- ZnPtGe in P4_2/mmc: linear response in r2SCAN electron-phonon coupling λ in r2SCAN 0.86
- BeLiF3 in R-3: r2SCAN electronic permittivity 1.48
- RhIrPt in Pnma: r2SCAN volume 14.4 Å³/atom
- SnInAgSe4 in Imma, temperature: 300: Boltzmann equation in PET-MAD, on a structure that the potential relaxed and DFT didn't share of the lattice thermal conductivity that is tunnelling between modes at 300 K by the Boltzmann equation in a learned potential 17 %, share of the heat-carrying phonons' scattering that is by four-phonon collisions at 300 K by the Boltzmann equation in a learned potential 13 %, free path beyond which half of the heat is carried at 300 K by the Boltzmann equation in a learned potential 31.9 nm